First-principles data

crystal; space group; case; theory; remark; binding energy to the dislocation (positive if they attract, Fermi level at mid-gap, charge 0 at the core and -1 in the bulk) [eV]; binding energy to the dislocation (positive if they attract, charge 0) [eV]; binding energy to the dislocation (positive if they attract, charge -1) [eV]
Si; Fd-3m; Ni on Si's site at the Frank partial of interstitial type, Burgers vector 1/3⟨111⟩, line along ⟨110⟩, fault plane (111), core structure: 5/7 ring, with every atom fourfold, one defect per 15.4 Å of line; r2SCAN; this method missed its lab check; 1.72; 1.69; 1.71